Calculations on the reaction Si-N + HCl → Si-Cl + H-N of one molecule with one Si-N bond in hydrogenated amorphous silicon carbonitride (SiCN:H) with 21% H (modelled as Si46N32C26H28) (at one 1.71 Å bond picked for a low transition state and as typical, with the attacked Si bonded to 1 H and 3 N, and the leaving N to 1 H and 2 Si at angles of 92° and 131° to the bond) with r²SCAN on r²SCAN+rVV10 geometries (remark: barely checked against measurements; the glass is a bond-switching model; this glass's gap and easiest reactions may be those of defects; probably about 0.2 eV too low, to judge by coupled cluster on molecules; the highest of 2 saddles; the attacked bond doesn't fully break) yield a TS energy (relative to the isolated molecule and bare glass) of -0.11 eV and an activation barrier ΔE‡ referenced to the molecule's most stable precursor state at the bond of 0.19 eV.